{"compound": "phosphorus", "space_group": "P2/m, no. 10", "method": "r2SCAN+rVV10", "elastic stiffness constant C46 [GPa]": 3.1}
{"compound": "LiScPaSe4", "space_group": "Imma", "method": "r2SCAN+rVV10 shifted to the HSE06 gap", "theoretical optical absorption onset relative to Eg [eV]": 0.12, "E_onset (direct absorption, α = 10/μm) [eV]": 3.81, "direct-transition absorption coefficient α(589 nm) [per μm]": 2.3, "maximum theoretical PV efficiency for a 0.5-micrometer-thick absorber (direct absorption only) [%]": 21.5}
{"compound": "Ba3Pd7Au2", "space_group": "R-3m, no. 166", "method": "r2SCAN", "theoretical band gap [eV]": 0.00}
{"compound": "Pt2SnSb", "space_group": "Pmma, no. 51", "method": "r2SCAN", "principal EFG component Vzz at the Sn site [×10²¹ V/m²]": 7.05, "(Vxx − Vyy)/Vzz at the Sn site": 0.23, "principal EFG component Vzz at the Sb site [×10²¹ V/m²]": -0.94, "(Vxx − Vyy)/Vzz at the Sb site": 0.75, "modulus of the antimony nuclear quadrupole coupling e²Qq/h [MHz]": 12.3, "highest Sb NQR frequency [MHz]": 3.39}